First-principles data

1. kesterite CZGS [No. 82], iron replacing zinc: r2SCAN with HSE06 band edges no. of unpaired e⁻ (charge +1) 5, no. of unpaired e⁻ (charge 0) 4, no. of unpaired e⁻ (charge -1) 3
2. rutile magnesium fluoride [No. 136], chlorine replacing fluorine: r2SCAN with HSE06 band edges no. of unpaired e⁻ (charge +1) 1, no. of unpaired e⁻ (charge 0) 0.00
3. Ir3 Mg1 Sb3 Ta2 [No. 9], selenium replacing antimony, Wyckoff site 4a, x = 0.27, y = 0.42, z = 0.75: r2SCAN with HSE06 band edges no. of unpaired e⁻ (charge +1) 0.00, no. of unpaired e⁻ (charge 0) 1
4. baddeleyite (zirconium dioxide), ruthenium replacing zirconium: r2SCAN with HSE06 band edges (remark: further charges may be stable) no. of unpaired e⁻ (charge -4) 0.00